r2SCAN+D3(BJ) run on Si₂H₆O₂S (space group Cmcm, No. 63) finished: formation energy per atom = -0.26 eV atom⁻¹